Simulation summary

| Compound | Space group | Method | Formation energy [eV/atom] |
|---|---|---|---|
| K₂SmF₅ | No. 62 | DFT-r2SCAN | -3.7 |
| MgZnSnO₄ | No. 74 | DFT-HSE06 | -2.0 |
| Ga₈GeO₁₄ | No. 26 | DFT-r2SCAN | -2.0 |
| CsV₃O₈ (caesium trivanadate) | No. 11 | DFT-r2SCAN | -2.5 |
| Pb₃SnTe₄ | No. 166 | r²SCAN+rVV10 | -0.4 |
| Mg₃Co₃(AsO₄)₄ | No. 14 | r²SCAN+U | -1.8 |
| Zr5C3N2 | R-3m | r²SCAN+rVV10 | -1.5 |
| K₂AgTaS₄ | No. 70 | r²SCAN+rVV10 | -1.2 |
| delafossite copper(I) aluminate | No. 166 | B3LYP | -2.4 |
| Li₃Rh₂Zn₄ | No. 164 | DFT-r2SCAN | -0.4 |
| Ni₃Cu₇ | No. 12 | r²SCAN+rVV10 | 0.0 |
| CoThCl | R-3m | r²SCAN+rVV10 | -1.2 |
| SrAg₂GeSe₄ | No. 23 | DFT-HSE06 | -0.8 |
| LaBiSe | No. 129 | r²SCAN+rVV10 | -1.7 |
| TlMn4S8 | R-3m | DFT-r2SCAN | -0.8 |
| MgZn2-type TbOs₂ | - | DFT-r2SCAN | -0.3 |
| Ni₂Ir | No. 63 | DFT-PBEsol | 0.0 |
| Ta2Nb3C4 | C2/m | DFT-r2SCAN | -0.7 |
| Zn₂SnSiP₄ | No. 82 | DFT-r2SCAN | -0.3 |
| AgCd₂GaTe₄ | No. 121 | r²SCAN+rVV10 | -0.4 |
| Al₂SiTe | No. 122 | DFT-HSE06 | -0.2 |
| Ni₂Zn₃Si | No. 227 | DFT-r2SCAN | -0.3 |
| Ba4ZrO6 | I4/mmm | DFT-r2SCAN | -3.1 |
| CuGeAsTe | No. 160 | r²SCANh | -0.1 |